First-principles data

[r2SCAN] Cl1 H3 K2 Pd1 (Amm2, No. 38): volume per atom = 19.0 Å³/atom
[r2SCAN] Ge1 Mn2(10-10) surface (P6₃/mmc, No. 194), film thickness 7.1 Å: magnetization M = 2.19 Bohr magnetons per atom
[PBEsol] Zr2Ta2WC5 (C2/m), neutral Zr vacancy, 30-atom cell (remark: doubtful: it relaxed to a cell whose proportions differ from the given one's by over 8%): density of states within about 0.4 eV of the Fermi energy = 0.276 states/eV per atom
[r2SCAN] Co6 Si6 Ta1(10-11) surface (P6/mmm, No. 191), film thickness 7.3 Å: average nearest-neighbor distance = 2.311 Å, extent of the slab's atomic coordinates along the surface normal = 5.914 Å, shortest interatomic distance = 2.231 Å
[r2SCAN+rVV10] Cs1 K3 Mg2 Pb2 (Pm, No. 6): enthalpy of formation = -0.22 eV/atom
[r2SCAN] As4 Cd1 Ga2 Si1 (I-42m, No. 121): enthalpy of formation = -0.32 eV/atom
[PBEsol] YNi2Al2 (I4/mmm): bulk modulus K = 115 GPa
[PET-OMAD-S+D3(BJ) (machine-learned potential)] Al2 Ba2 Ga2 S1 Se7 (Cm, No. 8): bulk modulus K = 34 GPa
[r2SCAN] Ga2 In1 Mg9 (P4/mmm, No. 123), Ge_{Ga}, sublattice concentration 1/8: density of states within about 0.4 eV of the Fermi energy = 0.372 states/eV per atom
[HISS] Y3CuO6 (P-1), (110) surface, 8.6 Å film: computed bandgap = 2.96 eV
[r2SCAN] Al1 Ga1 S1 Te2 (Cc, No. 9): harmonic mean of the directional hole effective masses = 0.506 m0, Voigt–Reuss–Hill shear modulus = 18.48 GPa, E_VRH = 45.04 GPa, VRH Poisson's ratio = 0.218, aggregate compressional wave velocity V_P = 3.436 km/s, transverse elastic wave velocity in the polycrystal = 2.063 km/s
[HSE06] Al1 Co1 Hf1 Ru1(110) surface (F-43m, No. 216), film thickness 6.5 Å: WF = 4.10 eV
[PBEsol] Cu1 O1 (I4/m, No. 87), Ag_{Cu}, sublattice concentration 1/16: energy of substitution = 1.00 eV
[PBEsol] AgNi2GaF8 (Cmmm) (remark: without LO-TO splitting): highest phonon wavenumber at q = 0 (without LO–TO splitting) = 524 1/cm
[OFR2] Bi1 Cu2 La1 O2 Te2 (P4mm, No. 99), Sn_{Bi}, sublattice concentration 1/4: computed maximum gap around the Fermi energy = 0.321 eV, computed gap between the highest occupied and lowest unoccupied levels = 0.000 eV
[LDA] Al2 As1 B1 P2 (I-4m2, No. 119): computed maximum gap around the Fermi energy = 0.563 eV, computed gap between the highest occupied and lowest unoccupied levels = 0.563 eV